| Formula | Case | Method | Holes' deformation potential [eV] |
|---|---|---|---|
| beta-BeO | temperature: 300, bands: hse06, carriers: holes, doping: 19 | strained cells' levels (r²SCAN, without spin-orbit coupling) | 1.4 |